We ran SOGGA11 on Ag2PtCuAl2 (No. 5) and found that its formation energy is -0.3 eV/atom. When Ni2AlSi2 (No. 164) is calculated with GGA-PBEsol, the formation energy is -0.5 eV/atom. We ran PBEsol+D3(BJ) on MgCd4Se3S2 (No. 5) (remark: doubtful: it includes the strain energy of another functional's geometry) and found that its formation energy is -0.7 eV/atom. We ran DFT-LDA on CdCaTe2 (No. 123) and found that its formation energy is -1.0 eV/atom. We ran HSE on BaCuZn2 (R3m) and found that its formation energy is -0.2 eV/atom. We ran DFT-LDA on MgSe2 (Pnnm) (remark: doubtful: it includes the strain energy of another functional's geometry) and found that its formation energy is -0.8 eV/atom. We ran vdW-DF3-opt1 on MoIr (No. 123) and found that its formation energy is -0.3 eV/atom. We ran r2SCAN+rVV10 on RbCd4P2Sb (No. 166) and found that its formation energy is -0.3 eV/atom. When MgCuInTe2S (No. 8) is calculated with DFT-LDA, the formation energy is -0.5 eV/atom. When Hf2Zr2CN3 (Pmmm) is calculated with GGA-PBEsol, the formation energy is -1.8 eV/atom. We ran GAM on Hg4Zn3Se2Te5 (R3m) and found that its formation energy is -0.2 eV/atom. When CsRbPb2F6 (No. 6) is calculated with HSE, the formation energy is -2.5 eV/atom.